DFT results

InAlS3 (space group Cmc21) by r2SCAN+rVV10 → hole conductivity effective mass (directional harmonic mean) 0.904 m0
tetragonal BaMg₄Ge₃ (space group P4/mmm), neutral point defect v_{Ge} (5-fold site), 32-atom supercell by LDA → density of electronic states g(E) within roughly 0.4 eV on either side of the Fermi level 0.190 states/eV per atom
tetragonal SrCu₂SiS₄ (space group I-42m), (100) slab, 9.2 Å thick by HSE06 → mean NN distance 2.282 angstrom, slab thickness between the outermost nuclei 9.172 angstrom, minimum distance between any two atoms 2.131 angstrom
monoclinic Nb₂NiPt (space group C2/m) by r2SCAN → mean bond length at the Pt site for 12-fold coordination 2.783 angstrom, mean bond length at the Ni site for 12-fold coordination 2.773 angstrom
rhombohedral Sr₃SbO₆ (space group R-3) by HSE06 → density of electronic states g(E) within roughly 0.4 eV on either side of the Fermi level 0.588 states/eV per atom
hexagonal ZrFe₆Ge₆ (space group P6/mmm), neutral point defect v_{Ge} (site 2 of 3), 39-atom supercell by PBEsol (remark: not the ground state) → density of electronic states g(E) within roughly 0.4 eV on either side of the Fermi level 0.927 states/eV per atom, spin polarization ratio near the Fermi energy -32.53 %, total spin magnetic moment of the cell 26.23 Bohr magnetons, maximum spin magnetic moment on a single atom 1.610 Bohr magnetons
monoclinic HfTe₃ (space group P2₁/m), point defect I_{Te} (site 1 of 3), 1/24 substitution by r2SCAN+D3(BJ) → energy of substitution -0.30 eV
Ti2ZnSb3 (space group P-4m2), In substituting for Zn, 1 in 4 by HSE06 → energy of substitution 0.46 eV
MgAcReO6 (space group P312), (11-20) surface, 5.2 Å film by PBEsol → electron affinity χ 4.67 eV
tetragonal MgAg₂GeO₄ (space group I-4), (100) slab, 5.0 Å thick by PBEsol → ionization potential (IP) 5.55 eV
tetragonal Rb₂ReFCl₅ (space group I4mm), neutral point defect v_{Re}, 36-atom supercell, referenced to the pure elements by SevenNet-0 (machine-learned potential) (remark: doubtful: the cell's symmetry or starting geometry may have kept it from a lower structure) → formation enthalpy 4.33 eV
tetragonal Ba₃ZnN₂O (space group P4/mmm), point defect P_{N}, 1/8 substitution by HSE06 → energy of substitution -0.77 eV